Computed values

compound & symmetry & case & theory & remark & result & experimental value \\
\hline
(010)-oriented orthorhombic dinickel silicide surface & - & film 7.4 angstroms in thickness & GGA-PBEsol & - & electron work function 5.0 eV & Ni2Si (Pnma): work function 4.79 eV (polycrystal) \\
copper & - & (110)-oriented slab, ~8 Å thick, outermost Cu replaced by Au & LDA & - & DOS near EF (about ±0.2 eV) 0.323 states/eV per atom & - \\
TaTi3 & Fm-3m & - & LDA & - & total magnetic moment per atom 0.0 μB per atom & - \\
(100)-oriented ordered Ge0.5Si0.5O2 surface & Cmmm & film 6.1 angstroms in thickness & GGA-PBEsol & - & mean nearest-neighbour distance 1.746 Å; separation of the film's two opposite outermost atomic planes 5.812 Å; minimum atomic pair distance r_min 1.666 Å & - \\
AuBr & P42/ncm & - & PBE+D3(BJ) & - & harmonic average of the effective mass of holes over crystal directions 0.690 m_e & - \\
ordered Ge0.2Si0.8C & P3m1 & point defect Ga_Ge, site fraction 1/4 & GGA-PBE & doubtful & substitution energy 1.1 eV & - \\
Pb5SnS4Se2 & P1 & neutral Pb vacancy (site 4 of 5), 36-atom cell, from the pure elements & MACE-MPA-0 (machine-learned potential) & - & ΔEf 1.2 eV & - \\
ZB gallium arsenide & - & point defect Cd_Ga, site fraction 1/16 & LDA & doubtful: it includes the strain energy of another functional's geometry & substitution energy 1.0 eV & - \\
(10-11)-oriented hcp yttrium surface & P63/mmc & film 8.2 angstroms in thickness & vdW-DF-C09 & - & surface formation energy 1.3 J/m^2 & - \\
Al2CTe & R3m & neutral point defect Te_i, simulation box of 28 atoms & HSE & - & calculated largest energy gap near the Fermi level 0.594 eV; calculated energy of the lowest unoccupied state relative to the highest occupied state 0.594 eV & - \\
HfZr2N3 & P-3m1 & - & GGA-PBE & - & DOS near EF (about ±0.4 eV) 0.313 states/eV per atom & - \\
PdTaNbSe6 & Cm & 2D sheet, 1L nanosheet & LDA & - & electron work function 5.5 eV & - \\
(11-20)-oriented ordered Ge0.25Si0.75 surface & R3m & H-passivated thin film, t = 7.8 Å & HSE06@PBE & - & calculated minimum direct band gap 1.824 eV & - \\
AuCu3Sn4 & C2/m & - & GGA-PBE & without LO-TO splitting & highest Γ-point phonon frequency 205 cm-1 & - \\
molybdenum mononitride & P3m1 & - & GGA-PBE & - & a-axis length 2.874 Å; cell length c 2.849 Å & - \\
(11-20)-oriented Pb4SnSe5 surface & R-3m & film 8.7 angstroms in thickness & r²SCAN & - & calculated band gap 1.2 eV & - \\
(010)-oriented ordered Sb2Se1.5Te1.5 surface & C2/m & film 8.3 angstroms in thickness & GGA-PBEsol & - & mean nearest-neighbour distance 2.678 Å; separation of the film's two opposite outermost atomic planes 8.232 Å; minimum atomic pair distance r_min 2.562 Å & - \\
Ru2Ir & C2/m & - & r²SCAN+SOC & doubtful: it includes the strain energy of another functional's geometry & formation energy per atom 0.0 eV/atom & - \\
Nb2Cd3P4 & P-43m & - & WC & - & DOS near EF (about ±0.4 eV) 0.590 states/eV per atom & - \\
Ga6AsSb5 & Pmm2 & - & GGA-PBEsol & - & a-axis length 4.272 Å; unit-cell parameter b 12.84 Å; cell length c 6.027 Å & - \\
CsRb2TaO8 & I-42m & - & PBE0@PBE & - & calculated band gap 6.5 eV & - \\
(010)-oriented Ta3CN2 surface & Amm2 & film 13.8 angstroms in thickness & GGA-PBE & - & mean nearest-neighbour distance 2.067 Å; separation of the film's two opposite outermost atomic planes 12.87 Å; minimum atomic pair distance r_min 1.977 Å & - \\
(010)-oriented InGaAlAs3 surface & Imm2 & film 8.2 angstroms in thickness & GGA-PBEsol & - & ionization potential 5.0 eV & - \\
dicobalt phosphide & I4/mmm & neutral point defect Vac_Co, in-plane strain: +1.5% biaxial, plane: (001), cell size: 24 atoms, μ_Co at the Co-rich limit & PET-OMat-S (machine-learned potential) & - & ΔEf 1.4 eV & - \\